Calculated properties

1. AuSnAs (space group P1): DFT (r2SCAN) lattice constant a 5.102 Å, cell length b 5.102 Å, c lattice constant 6.645 Å
2. ordered HfSSe0.5Te0.5 (space group P1): r2SCAN+D3(BJ) lattice constant a 3.722 Å, cell length b 6.466 Å, c lattice constant 13.17 Å